Calculated properties

Q: What does WC give for AlAsIn₂N₂ (P3m1, no. 156)?
A: The density of states within about 0.2 eV of the Fermi energy is 0.252 states/eV per atom.

Q: What does r2SCAN+D3(BJ) give for Cl₂S₃ (P2₁/c, no. 14) (remark: doubtful)?
A: The hole effective mass (harmonic mean over directions) is 1.525 m_0.

Q: What does LAK give for Al₈CoNi₇ (Pmmm, no. 47) (+1% (001) biaxial strain)?
A: The magnetization M is 0.09 Bohr magnetons per atom.

Q: What does PBE+D3(BJ) give for Nb2WMoS8 (Cm) (-3% uniaxial strain along [001])?
A: The volume per atom is 17.6 Å^3/atom.

Task: estimate the r²SCAN result for palmierite-type O₈Sr₃V₂ (uniaxial strain ε = +1.2% along [0001]).
Answer: electron effective mass 2.20 m_0

Q: What does GGA-PBE give for AlCu₂InO₄ (P2/m, no. 10)?
A: The formation energy per atom is -1.50 eV per atom.

Task: estimate the PET-OMAD-S (machine-learned potential) result for CuAlTe2 (R-3m).
Answer: formation energy per atom -0.14 eV per atom

Task: estimate the r²SCAN result for a sheet of MoTeSe.
Answer: formation energy per atom -0.50 eV per atom

Task: estimate the SevenNet-0 (machine-learned potential) result for HfSiC2 (P63mc).
Answer: single-crystal elastic constant C44 45.28 GPa, polycrystalline Poisson's ratio ν (Hill average) 0.341, vL (polycrystal) 6.181 km s⁻¹, polycrystalline transverse sound velocity 3.037 km s⁻¹ and ΘD (elastic) 431.8 K

Task: estimate the r²SCAN result for Pb2ZrHfO6 (P4mm).
Answer: electron effective mass 0.33 m_0

Task: estimate the GGA-PBE result for Cd3HgS2Se2 (P3m1).
Answer: density 5.636 g/cm^3, average nearest-neighbour interatomic distance 2.610 Å, cell length a 4.295 Å, c-axis lattice parameter 14.02 Å and mean distance between the mercury site and the 4 closest atoms 2.683 Å

Task: estimate the rigid-ion Morse (force field) result for ZrTiO4 (P-4m2).
Answer: volume per atom 11.3 Å^3/atom

Task: estimate the PBE0 result for Cs₂LiO₄V (Cmc2₁, no. 36) (+2% (001) biaxial strain).
Answer: calculated min. direct gap 6.394 eV

Q: What does HSE06@PBE give for AsBiK₄Zn (R3m, no. 160)?
A: The calculated min. direct gap is 0.992 eV.

Q: What does GGA-PBEsol give for Nb3TiO8 (Cmmm)?
A: The calculated bandgap is 0.00 eV.

Task: estimate the LDA result for ScGaN2 (C2/m).
Answer: mean distance between the gallium site and the 6 closest atoms 2.144 Å